Calculated properties

1. polar orthorhombic (Pca21) ZrO2, (011) film at -3% biaxial strain: r2SCAN+rVV10 mean Born effective charge of Zr 5.38 e, mean Born effective charge of O -2.69 e